Ta2O5 glass, reaction Ta-O + NH3 → Ta-NH2 + H-O of one molecule with one Ta-O bond, at one 1.92 Å bond picked for a low product, with the attacked Ta bonded to 5 O, and the leaving O to 2 Ta at an angle of 153° to the bond, with the molecule beside it, before it reacts / r2SCAN+rVV10 (remark: a learned potential made the glass) / net atomic charge on the attacked Ta (Bader) 3.00 e / Bader charge of the leaving oxygen -1.16 e / Bader charge of the nitrogen from the molecule -1.32 e / Bader charge on the transferred H atom 0.46 e
Ta3N5 glass, reaction Ta-N + HF → Ta-F + H-N of one molecule with one Ta-N bond, at one 2.08 Å bond picked for a low transition state, with the attacked Ta bonded to 6 N, and the leaving N to 3 Ta at angles of 90° and 100° to the bond, before the molecule comes / r2SCAN+rVV10 (remark: a learned potential made the glass) / net atomic charge on the attacked Ta (Bader) 2.56 e / Bader charge of the leaving nitrogen -1.49 e